DFT results

Compound	Space group	Theory	Lowest optical phonon at the zone centre (negative if imaginary) [cm⁻¹]
IrNi4	#87	PBEsol	166.2